- Ca3Ti3Cu5 [Pmmn, no. 59], spin-restricted: r²SCAN heat of formation -0.07 eV per atom